Ba2ZrTiO6 (Amm2), -3% biaxial strain in the (001) plane | DFT (PBEsol) (remark: doubtful) | energy relative to the unstrained cell 25.97 meV/atom
rhombohedral Al2PAs (R3m), +2.4% biaxial strain in the (0001) plane | WC | energy relative to the unstrained cell 12.77 meV/atom | mean in-plane stress, positive in tension 3.840 GPa
alpha-Si3N4, +3% shear strain between [1-100] and [0001] | PET-OMat-S (machine-learned potential) | energy relative to the unstrained cell 3.636 meV/atom | shear stress 3.748 GPa
tetragonal TiV4Si3 (I4/mcm), -1.5% biaxial strain in the (001) plane | r2SCAN meta-GGA | energy relative to the unstrained cell 8.642 meV/atom | mean in-plane stress, positive in tension -6.771 GPa
monoclinic GeSi3C4 (Cm), +4.5% shear strain between [001] and [010] | PET-MAD-S 1.6 (machine-learned potential) | energy relative to the unstrained cell 11.68 meV/atom | shear stress 7.848 GPa
monoclinic MgCd2ZnO4 (Pm), +3.6% shear strain between [100] and [010] | MACE-MPA-0 (machine-learned potential) | energy relative to the unstrained cell 1.502 meV/atom | shear stress 0.926 GPa
rhombohedral MgCdSiGeO6 (R3), +2.25% biaxial strain in the (0001) plane | MACE-MPA-0 (machine-learned potential) | energy relative to the unstrained cell 14.08 meV/atom | mean in-plane stress, positive in tension 9.414 GPa
orthorhombic ZnSiO3 (Imm2), -2% biaxial strain in the (010) plane | PET-OMat-S (machine-learned potential) | energy relative to the unstrained cell 11.95 meV/atom | mean in-plane stress, positive in tension -11.04 GPa